Computed values

LAK gives H substituting for O in a TiN(001)/monoclinic HfO2(010)/TiN(001) stack carrying 7.5 extra O atoms per nm² (monoclinic HfO2 region, 10.0 Å away from the last atomic plane of the electrode at interface 1, bonded to 3×Hf, 9.4×10¹³ cm⁻²) (remark: one site in one model; not checked against measurements) a formation energy at the electrode's Fermi level (against H2 molecules and O2 molecules) of 4.71 eV. DFT (r2SCAN) predicts that La on Ta's site in a stack of amorphous Ta2O5 between TiN(001) electrodes with 5.2 more O per nm² (2.9 Å from the electrode's outer plane at interface 1, at a site bonded to 1 N + 6 O, 8.6×10¹³ per cm²) (remark: one site in one model; includes a wider rearrangement of the stack; not checked against measurements) has a formation energy at the electrode's Fermi level (against double hcp La and bcc Ta) of -1.56 eV. DFT-PBEsol predicts that the Ti_Hf substitutional defect in the Mo(110)/m-HfO2(010)/Mo(110) heterostructure (interface 1, 2.6 Å from the electrode's outermost plane, site bonded to 1 Mo and 5 O, 9.4×10¹³ /cm²) (remark: one site in one model; not checked against measurements) has a formation energy at the electrode's Fermi level (against hcp Ti and hcp Hf) of 0.82 eV.